Computed values

## Mn4LaCaGe4 (P4/mmm)
HSE06 hybrid DFT results
remark: doubtful
ΔHf: -0.52 eV per atom

## Si5S6 (C2/m), [100] axis strained uniaxially by +1.6%
r2SCAN meta-GGA results
remark: doubtful
uniaxial normal stress (compression negative): 0.488 GPa